Sr3MgCoO6 [R-3c] (double counting: following, kelvin: 600) was studied in PBEsol+DMFT at 600 K, paramagnetic, where its gap of the paramagnet by DMFT equals 0.6 eV, its paramagnet's largest lasting local moment along one axis by DMFT equals 1.0 μB and its largest instantaneous local moment along one axis by DMFT equals 1.57 μB.
CoAgS₂ [#166] (gap: HSE06, wavelength: 2000, thickness: 500) was studied in an independent-particle absorption spectrum (r2SCAN+rVV10, shifted to HSE06's gap) (remark: on HSE06's gap), where its absorption coefficient at 2000 nm equals 0.00 per μm and its limiting solar efficiency of a film 500 nm thick equals 5.4 %.